r²SCAN+rVV10 gives a surface Rh atom (bonded to 9 Rh, and to N of the adsorbate; 0.2 Å above the adsorbate-free surface's top heavy atom; one of 2 alike) beside intact adsorbed Sn(NMe2)4 on bare (111)-oriented rhodium surface (surface coverage 1.01 nm⁻²) (remark: partly dissociated, with a bond stretched by over 18%; at best metastable, as a reacted form is lower) a lower end of the Rh–Rh bond-length range of 2.67 Å, a d_max(Rh–Rh) of 2.77 Å and a length of the Rh-N bond to the adsorbed species of 2.08 Å.